DFT results

* wurtzite AlN (space group P6_3mc), defect pair of a silicon atom occupying an aluminum lattice site and a gallium atom occupying an aluminum lattice site (SiAl–GaAl), charge -1: r2SCAN (remark: such values missed their lab check) initial-state N 1s core-level binding energy shift relative to the pristine crystal for an atom 5.7 Å from the defect center -0.99 eV, ΔEB(N 1s) relative to the perfect crystal (initial state, mean of 2 atoms 6.3 Å from the defect centre) -0.91 eV
* wurtzite GaN (space group P6_3mc), defect pair of a magnesium atom occupying a gallium lattice site and a germanium atom occupying a gallium lattice site (MgGa–GeGa), charge 0: r2SCAN (remark: such values missed their lab check) initial-state N 1s core-level binding energy shift relative to the pristine crystal for an atom 1.1 Å from the defect center -0.09 eV, ΔEB(N 1s) relative to the perfect crystal (initial state, mean of 2 atoms 2.5 Å from the defect centre) 0.58 eV, ΔEB(N 1s) relative to the perfect crystal (initial state, mean of 2 atoms 2.6 Å from the defect centre) -0.79 eV, initial-state N 1s core-level binding energy shift relative to the pristine crystal for an atom 3.3 Å from the defect center 0.58 eV, initial-state N 1s core-level binding energy shift relative to the pristine crystal for an atom 3.4 Å from the defect center -0.83 eV
* h-BN (space group P6_3/mmc), defect pair of a boron-site vacancy and a magnesium atom occupying a boron lattice site (VB–MgB), at the measured lattice, charge -2: r2SCAN (remark: such values missed their lab check) initial-state N 1s core-level binding energy shift relative to the pristine crystal for an atom 1.3 Å from the defect center -2.84 eV, initial-state N 1s core-level binding energy shift relative to the pristine crystal for an atom 1.7 Å from the defect center -1.53 eV, nitrogen 1s initial-state core-level shift (CLS) in binding energy with respect to the pristine crystal, for the one atom with the lower value among 2 inequivalent types 2.3 Å from the center of the defect -3.73 eV, initial-state ΔEB(N 1s) w.r.t. perfect crystal (one atom at r = 2.3 Å from defect center, higher-valued of 2 site types at this r) -0.24 eV, initial-state N 1s core-level binding energy shift relative to the pristine crystal for an atom 2.9 Å from the defect center -1.18 eV, initial-state N 1s core-level binding energy shift relative to the pristine crystal for an atom 3.1 Å from the defect center -1.97 eV